Within HSE06@PBE, a 2D sheet of 2H-tungsten ditelluride (2 layers) is found to have a theoretical band gap of 1.5 eV. As measured, WTe2 (1T', 6-layer polytype) has a band gap of 0.06 eV (quantum spin Hall monolayer on bilayer graphene/6H-SiC, ARPES). Within DFT-PBE, a neutral niobium-on-molybdenum antisite defect (Nb_Mo) (site 2 of 3) in Mo3NbS7Se (P3m1) (36-atom cell, from the pure elements) (remark: doubtful: it includes the strain energy of another functional's geometry) is found to have a formation energy of -0.4 eV.